Computed values

| Formula | Space group | System | Functional | Remark | Long-time d-shell moment in the paramagnet (maximum over sites) [μB] | Maximum instantaneous local moment of a d shell [μB] |
|---|---|---|---|---|---|---|
| monoclinic MnPd4Pt | C2/m | - | PBEsol+DMFT | not the ground state | 4.132 | 4.205 |
| Co5Ni2 | - | (001) film, about 11 Å thick ({210} on the underlying cubic axes), with Fe for the outermost Co | PBEsol+DMFT | - | 2.789 | 2.928 |